Simulation summary

crystal	space group	method	result
Ga2 Ni5 Si1	I4/mmm	r²SCAN	real part ε1 of the complex permittivity for 633 nm light -8.9; imaginary part of the relative permittivity at 633 nm 18
Ge1 P1 Te2 Y4	P2/m	r2SCAN+rVV10	plasma energy 3.41 eV; root mean square (RMS) electron velocity on the Fermi surface 6.55 ×10⁵ m/s; resistivity–mean free path product (ρλ) 28.4 ×10⁻¹⁶ Ω m²; plasma frequency along the direction where it is lowest 2.92 eV; largest principal plasma frequency 3.70 eV; ρ × λ (best axis) 25.0 ×10⁻¹⁶ Ω m²